Computed values

We ran r2SCAN + Landauer transport on Mn substituting for Ni at the (101) twin boundary in MnP-type NiSi (0.99 solute atoms per nm²) (remark: this method missed its lab check on pure metals' clean boundaries; a lower structure may exist; the solute hardly binds there; the solute's site lies off the boundary plane; the functionals differ widely on the added resistance; what a magnetic solute adds depends strongly on the functional; may not be converged) and found that its specific resistance of one spin channel alone (spin up) is 2.74 fΩ m² and its specific resistance of one spin channel alone (spin down) is 3.33 fΩ m².

We ran r2SCAN + Landauer transport on Mn impurity at the fcc Ir Σ9 (114)[1-10] symmetric tilt GB (substitutional at Ir site, 0.8 solute atoms/nm²) (remark: this method missed its lab check on pure metals' clean boundaries; a lower structure may exist; what a magnetic solute adds depends strongly on the functional; may not be converged) and found that its specific resistance of one spin channel alone (spin up) is 1.15 fΩ m² and its specific resistance of one spin channel alone (spin down) is 1.16 fΩ m².

We ran PBEsol + Landauer transport on manganese at a Σ3 (112)[1-10] symmetrical tilt grain boundary in face-centered cubic rhodium (substitutional at Rh site, 1.41 solute atoms/nm²) (remark: the same calculation in r2SCAN missed its lab check on pure metals' clean boundaries; the solute hardly binds there; the solute's site lies off the boundary plane; what a magnetic solute adds depends strongly on the functional; may not be converged) and found that its specific resistance of one spin channel alone (spin up) is 0.801 fΩ m² and its specific resistance of one spin channel alone (spin down) is 0.902 fΩ m².

When Mo solute at the Cu Σ5(210)[001] STGB (fcc) (substitutional at Cu site, 1.17 solute atoms/nm²) is calculated with r2SCAN + Landauer transport (remark: this method missed its lab check on pure metals' clean boundaries; what a magnetic solute adds depends strongly on the functional; the functionals differ on the solute's moment; may not be converged), the specific resistance of one spin channel alone (spin up) is 0.804 fΩ m² and the specific resistance of one spin channel alone (spin down) is 0.788 fΩ m².